First-principles data

## monoclinic Al₂GaB₂N₅ in #8, +3.6% shear strain between [001] and [010]
DFT-PBEsol results
lowest optical phonon at the zone centre (negative if imaginary): 172.9 cm⁻¹

## tetragonal Au₂MgSc in #123
DFT (r2SCAN) results
resistivity times mean free path, ρλ (along c): 8.036 10⁻¹⁶ Ω m²

## cubic RhV in #221, on the lattice of VCo
DFT-PBEsol results
remark: doubtful
density of states within about 0.2 eV of the Fermi level: 1.506 states/eV per atom

## monoclinic Ba₂GeS₂Se₂ in #11
DFT-PBEsol results
bulk modulus: 32 GPa

## trigonal SnScIO₆ in #149
DFT-PBEsol results
volume: 14.1 Å³ per atom

## trigonal Mg₂STe in #156
WC results
computed smallest direct gap: 1.463 eV

## cubic FeNbP in #216
DFT-PBEsol results
remark: without LO-TO splitting
top optical phonon: 327 cm⁻¹

## rhombohedral HfSc₂SrO₆ in #148
DFT-PBEsol results
remark: doubtful
hole mass (harmonic mean over directions): 1.097 m_e

## tetragonal Si₃Sn in #139
DFT-PBEsol results
resistivity times mean free path, ρλ (in the basal plane): 3.960 10⁻¹⁶ Ω m²
resistivity times mean free path, ρλ (along c): 4.944 10⁻¹⁶ Ω m²

## tetragonal BiNa₂OF₅ in #107
DFT-PBEsol results
volume: 17.3 Å³ per atom

## monoclinic SnBa₂GeO₆ in #4
DFT (r2SCAN) results
static permittivity: 11.0

## NiAs-type BaO in P63/mmc
DFT (r2SCAN) results
lattice constant a: 3.785 Å
lattice constant c: 6.615 Å
density: 6.204 g/cm³
mean distance to the nearest neighbour: 2.740 Å
shortest distance from Ba to another atom: 2.740 Å
measured: BaO (halite, Fm-3m): density = 6.09 g/cm³ (calculated from molar volume)

## monoclinic CdPb₂SeS₂ in #15
DFT-PBEsol results
remark: doubtful: it relaxed to a cell whose proportions differ from the given one's by over 8%
computed band gap: 0.32 eV

## Ti3Ru in Immm, +1% biaxial strain in the (001) plane
DFT (r2SCAN) results
density of states within about 0.2 eV of the Fermi level: 1.010 states/eV per atom
mean Fermi velocity: 2.707 10⁵ m/s
energy relative to the unstrained cell: 2.814 meV/atom
mean in-plane stress, positive in tension: 2.779 GPa

## tetragonal Zn₄Ti₃Zr in #99
DFT (r2SCAN) results
density: 6.346 g/cm³
mean distance to the nearest neighbour: 2.723 Å
lattice constant a: 4.122 Å
lattice constant c: 7.644 Å
mean distance from the Zn site to its 14 nearest neighbours: 2.936 Å

## rhombohedral CuRh in #166, on the lattice of PtCu
hybrid DFT (HSE06) results
computed band gap: 0.00 eV